Formula & Space group & Theory & Result \\
\hline
Cs2BeO2 & P21/c & r²SCAN + SOC & r²SCAN energy gap with spin-orbit interaction 3.33 eV \\
Cs2N2Br & C2/m & r²SCAN+rVV10 & electron mass 3° off the a-axis 1.6 mₑ; electron effective mass along b 4.3 mₑ; effective mass of electrons at an angle of 3° to the normal of the ab plane 7.3 mₑ \\
stibnite Sb2S3 & Pnma & r²SCAN+rVV10 shifted to the HSE06 gap & calculated E_onset − E_g 0.15 eV; optical absorption edge at 10 μm⁻¹ (direct transitions only) 2.42 eV; direct absorption coefficient at 589 nm 5.8 per μm; ideal solar cell efficiency for a 0.5 μm thick absorber with direct absorption only 21.1 % \\
Zr2S3 & C2/m & r2SCAN meta-GGA & average QTAIM charge of Zr 1.94 e; average QTAIM charge of S -1.29 e \\
Sc3NiGe3 & C2/m & r2SCAN meta-GGA & interband ε_2 at 0.5 eV 57; interband ε_2 at 0.75 eV 45; interband ε_2 at 1 eV 33; interband ε_2 at 1.25 eV 16; interband ε_2 at 1.5 eV 14; interband ε_2 at 2 eV 15 \\
RbV2(PO4)3 & C2 & r²SCAN+U & energy above hull (E_hull) 7 meV/atom; ρ_calc 3.40 g/cm^3 \\
Ca5LaAu6 & Cmmm & r2SCAN meta-GGA & visible transmittance T_vis at a film thickness of 10 nm 65 %; spectral width of the hyperbolic regime 0.00 eV; absorptive part ε_2 of the interband dielectric function averaged from 800 to 2500 nm 19 \\
Y3Mg4Cu4 & Immm & r2SCAN meta-GGA & nearest-neighbour Mg–Cu distance 2.63 Å; nearest-neighbour Y–Cu distance 2.89 Å \\
orthorhombic SrNbO3 & - & r2SCAN meta-GGA & ε′(633 nm) -1.4; imaginary part of the dielectric function at 633 nm 0.39 \\
C18H12Dy2O14 & P-1 & r²SCAN+rVV10 & average Bader volume per Dy atom 12.9 Å³; average Bader volume per H atom 4.6 Å³; average Bader volume per C atom 9.2 Å³; average Bader volume per O atom 15.7 Å³ \\
C14H14F2N2NiO10S2 & P-1 & r²SCAN+rVV10 & magnetic moment 0.04 Bohr magnetons per atom \\
Ti2Mo2C3 & C2/m & r2SCAN meta-GGA & average Bader volume per Ti atom 8.5 Å³; average Bader volume per Mo atom 14.7 Å³; average Bader volume per C atom 10.9 Å³ \\
suanite (Mg2B2O5) & - & r2SCAN meta-GGA & pressure derivative of the band gap 57.7 meV/GPa; calculated dE_g/d ln V -7.25 eV; calculated dE_g^dir/d ln V -7.36 eV; bulk modulus B 126 GPa \\
BaNi3 & R-3m & r2SCAN meta-GGA & formation enthalpy 0.02 eV/atom \\
Ta3Mn8Zn & P3m1 & r2SCAN meta-GGA & largest spin magnetic moment in an atom-centered sphere 2.73 μ_B \\
La2Zn2Al3 & C2/m & r2SCAN meta-GGA & per-atom electron population of the occupied Al(3p) states 2.5; aluminum 3p band centre (filled states only, Fermi level at zero) -2.54 eV \\